- hydroxylated α-cristobalite SiO₂(101) (single silanols, 4.9 OH/nm²), surface O atom (bonded to Si, and to Hf of the adsorbate; 0.4 Å below the adsorbate-free surface's top heavy atom) beside the adsorbed product of the step O-HfCl3* + iPrOH → O-HfCl2(OiPr)* + HCl (earlier: HfCl4 binds at O-H and loses Cl as HCl), coverage 0.61 × 10¹⁴ cm⁻²: r²SCAN+rVV10 (remark: the product may have lower forms) bond distance R(O–Si) 1.61 Å, d(O–Hf_ads) 1.93 Å
- beta-Si3N4 (P63/m), Hf on Si's site next to interstitial O, charge -2, C1 but nearly Cs symmetry: RPBE at r²SCAN's lattice O–Si bond length at the defect 1.648 Å
- bare C54-phase TiSi₂(001), O atom (bonded to Si and Ti of the surface) of reacted O2 (split into 2 × O (on Si and Ti)), coverage 0.64 × 10¹⁴ cm⁻²: r²SCAN+rVV10 (remark: the thin slab distorts; the surface is metastable, as it has a lower form; other products may be lower) length of the O-Si bond to the substrate 1.67 Å, length of the O-Ti bond to the substrate 1.83 Å, Δz above the uppermost heavy atom of the adsorbate-free surface 1.2 Å
- dimer-reconstructed Si₀.₅Ge₀.₅(100) bearing OH on Si and H on Ge in all dimers, in an alternating left-right pattern along the row, surface O atom (bonded to Si, and to Si of the adsorbate; 0.1 Å above the adsorbate-free surface's top heavy atom) beside the adsorbed product of the step O-H* + SiMe3(NMe2) → O-SiMe3* + HNMe2, coverage 0.82 × 10¹⁴ cm⁻²: r²SCAN+rVV10 (remark: one random arrangement of the alloy; the product may have lower forms) bond distance R(O–Si) 1.63 Å, d(O–Si_ads) 1.65 Å
- p(2×2) asymmetric-dimer reconstruction of clean Si(100), O atom (in C3H9OSi; bonded to Si, and to Si of the surface) of reacted SiMe3(OMe) (split into C3H9OSi (on Si) and CH3 (on Si)), coverage 0.85 × 10¹⁴ cm⁻²: r²SCAN+rVV10 (remark: other products may be lower) bond distance R(O–Si) 1.66 Å, length of the O-Si bond to the substrate 1.63 Å, Δz above the uppermost heavy atom of the adsorbate-free surface 1.3 Å
- sinoite (Si₂N₂O), O antisite on the N site (ON), defect charge -1, C1 point symmetry: PBEsol at r²SCAN's lattice shortest O–Si bond length at the defect 1.597 Å